First-principles data

BaMnO2 in Pnma by r²SCAN+U shifted to the HSE06 gap -> static refractive index n(0) 2.04, ε∞ 4.18, 589 nm refractive index 2.14, Δn (long-wavelength limit) 0.052, 589 nm birefringence 0.080, photon energy hν at the 1 per micron onset of direct absorption 2.87 eV
Fe6IrSi in P4/mmm by r²SCAN -> g(EF) 0.77 per eV per atom
Ta4VSi3 in I4/mcm by r²SCAN -> volume per atom 15 Å³/atom
Sr3CoIrO6 in C2/c by r²SCAN+U -> mean atoms-in-molecules (AIM) charge on Sr 1.59 e, mean atoms-in-molecules (AIM) charge on Co 1.30 e, mean atoms-in-molecules (AIM) charge on Ir 1.61 e, mean atoms-in-molecules (AIM) charge on O -1.28 e
NaInPu2Cl8 in P2/m by r²SCAN+U -> EFG tensor eigenvalue Vzz for Na 0.90 ×10²¹ V/m², (Vxx − Vyy)/Vzz at the Na site 0.27, Na quadrupolar coupling constant CQ (absolute value) 2.27 MHz, frequency of the uppermost Na NQR line 1.15 MHz, EFG tensor eigenvalue Vzz for In 3.75 ×10²¹ V/m², (Vxx − Vyy)/Vzz at the In site 0.58
NaSr3Mg8 in R3m by r²SCAN -> reflection dip wavelength λ_dip 420 nm, R_min at the reflectivity dip 60 %
Ba3Ca3As4P2 in P-62m by r²SCAN+rVV10 shifted to the HSE06 gap -> refractive index at 589 nm (E ⊥ c) 2.90, refractive index nc at 589 nm 3.94
BaAg4Al6 in P-6m2 by r²SCAN -> volume per atom 19 Å³/atom
BaLa2PtO5 in P4/mbm by r²SCAN + SOC -> valence-band spin splitting 0.00 meV, valence-band spin-splitting coefficient α 0.00 eV Å, conduction-electron spin splitting 0.00 meV, conduction-band spin-splitting constant α 0.00 eV Å
Ti5Sn2N3 in R-3m by r²SCAN -> G 87.5 GPa, elastic modulus 223 GPa, Poisson's ratio ν 0.27, density 6.48 g/cm3, K 163 GPa, A^U 0.21
FeCo2Pt9 in P4/mmm by r²SCAN -> total DOS at the Fermi energy calculated with SOC 0.74 per eV per atom, binding energy per atom relative to free atoms (SOC included) 5.19 eV/atom
LaNi2GaN in Cmcm by r²SCAN -> CIE L* 78, redness (a*) 1, b* coordinate in CIELAB colour space 8, CIELAB chroma 8
PtInSb in P4/nmm by r²SCAN -> total DOS at the Fermi energy calculated with SOC 0.42 per eV per atom
EuMgZn in P-62m by r²SCAN -> product of resistivity and electron mean free path along the least favourable axis 25.4 ×10⁻¹⁶ Ω m², current spin polarization -31 %
HfNbMo in I4mm by r²SCAN -> EFG tensor eigenvalue Vzz for Hf -8.92 ×10²¹ V/m², (Vxx − Vyy)/Vzz at the Hf site 0.00, Hf quadrupolar coupling constant CQ (absolute value) 727 MHz, frequency of the uppermost Hf NQR line 156 MHz, EFG tensor eigenvalue Vzz for Nb 3.38 ×10²¹ V/m², (Vxx − Vyy)/Vzz at the Nb site 0.00
LaMgMnSnO6 in Pc by r²SCAN+U -> conduction-band effective mass 2.50 m_e
3R-LiTiS2 in R-3m by r²SCAN -> width of the energy range where the principal components of Re ε differ in sign 0.42 eV, mean interband ε″ (800–2500 nm) 6.5
BaSr2CaCu in P4/mmm by r²SCAN -> reflectivity (450 nm) 46 %, reflectivity (550 nm) 69 %, reflectivity (633 nm) 60 %, reflectivity (650 nm) 60 %
C6H8CdI2N4 in C2/c by r²SCAN+rVV10 -> effective hole mass parallel to b 0.32 m_e, hole effective mass along [001] 9.1 m_e
TlMn(CO3)2 in P-1 by r²SCAN+U -> effective mass of electrons at an angle of 5° to the crystallographic a axis 5.8 m_e
Ru2AgZn9 in P4/mmm, 99Ru Mössbauer parameters by r²SCAN -> isomer shift at Ru nuclei with respect to a metallic Ru absorber -0.69 mm/s, quadrupole coupling eQV_zz at the Ru site -0.02 mm/s, EFG tensor eigenvalue Vzz for Ru -0.29 ×10²¹ V/m², (Vxx − Vyy)/Vzz at the Ru site 0.00
SrMgSn3 in I-4m2 by r²SCAN -> volume per atom 30 Å³/atom
V4O5F7 in P1 by r²SCAN+U -> energy above the ground-state hull 5 meV per atom, density 3.48 g/cm3
LaScO2S in P4mm by r²SCAN -> energy spacing of the two uppermost valence bands 0.00 eV